Computed values

formula & case & functional & remark & result \\
\hline
pair of neutral Se and In atoms in vacuum & most stable electronic state found, E = 0 for the dissociated atoms & scalar-relativistic LDA & not checked against measurements & interaction energy at a separation of 0.8 Å 493.0 eV; interaction energy at a separation of 0.9 Å 299.6 eV; interaction energy at a separation of 1 Å 183.3 eV; interaction energy at a separation of 1.1 Å 114.1 eV; interaction energy at a separation of 1.2 Å 72.08 eV; interaction energy at a separation of 1.3 Å 45.70 eV \\
Si(100)-(2×1), with one F on each dimer atom & surface F atom (bonded to Si, and to Al of the adsorbate; level with the adsorbate-free surface's top heavy atom) beside reacted AlMe2Cl (split into CH3AlClF (with F from the slab, on F) and CH3 (on Si)), coverage 0.85 per nm² & HSE06 ΔSCF on r²SCAN+rVV10 geometries & its lab check passed, but had no case like this; other products may be lower & F 1s core-level binding energy (CLBE, from the surface's pre-adsorption vacuum level, aligned to one measured peak) 693.31 eV \\
Si at the Cu(111)/C-terminated 3C-SiC(-1-1-1) coincidence interface & solute on the most open Cu site, one per 0.72 nm², 13:9 cell match, 13.9° rotation, SiC strain -1.4% and -1.4% & r²SCAN & not checked against measurements; an idealized interface, with no sites tried inside the SiC & solute segregation energy, referenced to a substitutional site in bulk Cu (negative values favour segregation) -0.02 eV \\
H-transfer step from adsorbed AlH2Br to the Mo(110) surface, AlH2Br* → AlHBr* + H* & - & harmonic transition-state theory on optB88-vdW//rev-vdW-DF2 & the same calculation in rev-vdW-DF2 missed its lab check on barriers; a bond is so stretched that an adsorbate may be little more than its pieces & log10(k_rev/s⁻¹) at 300 °C, per site at unit coverages 10.7 \\
CeCo4B4-type LuRh4B4 & after r2SCAN structural relaxation & GGA-PBEsol & - & average Fermi velocity 3.76 ×10⁵ m/s \\
initially clean amorphous InGaZnO4 with 0.9 O atoms per nm² replaced by S & reaction O(surface) + 1/2 S2(g) → S(surface) + 1/2 O2(g), cell area 1.16 nm² & RPBE//r²SCAN+rVV10 & not checked against measurements; one patch of a glass that a learned potential made & mean energy change of the reaction on going from zero to this coverage 0.23 eV \\
CH3CH2CH2CH2 adsorbed on Si-terminated ZrSi2(021) (axes c < a < b) & - & RPBE//rev-vdW-DF2 & the same calculation in rev-vdW-DF2 missed its lab check & formation energy with CH4(g) and H2(g) as reference states 2.72 eV \\
the gas-phase dissociative electron attachment e⁻ + LaHCl2 → LaCl2⁻ + H & - & B2GP-PLYP-D3(BJ)//ωB97X-D3(BJ) & not checked against measurements & thermodynamic energy threshold E_thr at 0 K 1.46 eV \\